Simulation summary

compound, symmetry, case, method, remark, result
SbFeO3, Pnma, -, DFT-r2SCAN, not the ground state, mean atomic volume 11.8 Å³ per atom
Co10FeCu, Cm, -, PET-OMat-S (machine-learned potential), without LO-TO splitting, maximum zone-center phonon frequency (no LO-TO splitting) 290 cm⁻¹
Ti3Si4C7, R3m, -, BEEF-vdW, -, absorption edge at α = 10 μm⁻¹ 1.340 eV; reflectance (589 nm) 36.56 %; refractive index at 589 nm 3.865; Im(ñ) at 589 nm 0.838; refractive index at 193 nm 2.546; Im(ñ) at 193 nm 2.040
CsPo, Pbam, "(001) biaxial strain, ε∥ = +3%, ε⊥ = 0", DFT-r2SCAN, -, harmonic average of the effective mass of holes over crystal directions 0.619 m₀
CuAg2NTe4, I-4, -, PET-MAD-S 1.6 (machine-learned potential), doubtful: it relaxed to a cell whose proportions differ from the given one's by over 8%; without LO-TO splitting, maximum zone-center phonon frequency (no LO-TO splitting) 394 cm⁻¹
RbCl3, R-3m, lattice parameters set to KCl3 values, DFT-PBEsol, -, "computed direct gap Eg,dir 2.982 eV"
MnMgCl6, P312, -, DFT-HSE06, -, harmonic average of the effective mass of holes over crystal directions 1.083 m₀; largest local spin magnetic moment μ_spin 3.239 μB
In2NBi, P3m1, -, DFT-PBEsol, doubtful: it relaxed to a cell whose proportions differ from the given one's by over 8%, electronic density of states near the Fermi level (within about 0.2 eV) 0.433 states/eV per atom